First-principles data

near-interface In_Hf in an a-HfO₂/a-InGa₃Zn₂O₈ stack, at a depth of 1.8 Å in amorphous HfO₂ from interface 1, 6-fold coordinated by O by HISS (remark: one site in one model; involves a charge at which the stack's own anions bond to each other; the same calculation in HSE06 missed its lab check) → defect level (+1/-1) above E_V of a-InGa₃Zn₂O₈ 2.31 eV
O vacancy with added H near the amorphous Al₂O₃/amorphous InGa₃Zn₂O₈ interface, at a depth of 1.2 Å in amorphous Al₂O₃ from interface 1 by HISS (remark: one site in one model; one charge is only metastable; the defect moves or rebonds away from this site; the same calculation in HSE06 missed its lab check) → defect level (+1/0) above E_V of a-InGa₃Zn₂O₈ 5.38 eV, defect level (+1/-1) above E_V of a-InGa₃Zn₂O₈ 4.74 eV